Task: estimate the rVV10 result for Pt2 Se4 Te2 Ti1 (P-3m1) (+2% uniaxial strain along [11-20]).
Answer: lowest zone-centre optic mode frequency (negative when imaginary) 25.02 cm⁻¹

Q: What does GGA-PBEsol give for Ag1 As1 Ga2 Se2 (I-4m2)?
A: The lowest zone-centre optic mode frequency (negative when imaginary) is 35.80 cm⁻¹, the lattice thermal conductivity at 300 K, averaged over x, y and z is 2.510 W/m·K, the lattice thermal conductivity perpendicular to the c axis at 300 K is 3.119 W/m·K and the κ_l,avg (300 K, no isotope scattering) is 2.530 W/m·K.